Calculated properties

We ran r2SCAN+rVV10 on the band of the antisymmetric N-H stretch of hydrogen-bonded NH2 bonded to Si (one mode per cell) at the reacting site after the step N-H* + Hf(NEtMe)4 → N-Hf(NEtMe)3* + HNEtMe on SiO2(101) (α-cristobalite, 4.9 NH2/nm²) (cell area 1.6 nm²) (remark: one of several forms of this termination; the product may have lower forms) and found that its mean length of the stretching bonds is 1.014 Å, its Cartesian force constant between the bond's two atoms (along the bond) is 40.8 eV/Å² and its hydrogen-bond length from H to N is 2.30 Å.

We ran r2SCAN+rVV10 on the band of the Al-O stretch of OH bonded to Al (the highest in wavenumber of 3 such; one mode per cell) on OH-terminated amorphous Al2O3 (7.2 OH nm⁻²) (cell area 1.1 nm²) (remark: one small patch, and a learned potential made the glass) and found that its mean length of the stretching bonds is 1.717 Å, its Cartesian force constant between the bond's two atoms (along the bond) is 21.4 eV/Å² and its share of the named motion in the band is 74 %.

We ran DFT-PBEsol on the band of the symmetric Si-H stretch of SiH2 bonded to C and Si (one mode per cell) at the reacting site after the step SiH3CH3(g) → SiH2CH3* + H* (at an adatom and the nearest rest atom (bare Si and bare Si)) on clean Si(111)-2×2 with adatoms (cell area 1.5 nm²) (remark: the product may have lower forms) and found that its mean length of the stretching bonds is 1.504 Å.

When the band of the O-H stretch of hydrogen-bonded OH bonded to two Hf (the lower in wavenumber of 2 such; one mode per cell) on amorphous HfO2 with 6.7 OH per nm² (1.2 nm² cell) is calculated with DFT-PBEsol (remark: one small patch, and a learned potential made the glass), the mean length of the stretching bonds is 1.052 Å.

We ran rev-vdW-DF2 on the band of the symmetric C-H stretch of CH3 bonded to N (mixed with the C-H stretch of CH2 bonded to C and N; 3 modes per cell) at the reacting site after the step O-H* + Hf(NEtMe)4 → O-Hf(NEtMe)3* + HNEtMe on Ge(100)-(2×1) surface made up of H–Ge–Ge–OH dimers with all OH groups on one side of the row (cell area 1.3 nm²) (remark: the product may have lower forms) and found that its mean length of the stretching bonds is 1.110 Å.

We ran DFT-PBEsol on the band of the antisymmetric N-H stretch of weakly hydrogen-bonded NH2 bonded to Si (one mode per cell) at the reacting site after the step N-H* + HfCp(NMe2)3 → N-Hf(C5H5)(NMe2)2* + HNMe2 on (0001) face of beta-Si3N4 carrying 6.0 NH2 sites and 6.0 NH sites per nm² (cell area 1.5 nm²) (remark: the product may have lower forms) and found that its mean length of the stretching bonds is 1.022 Å.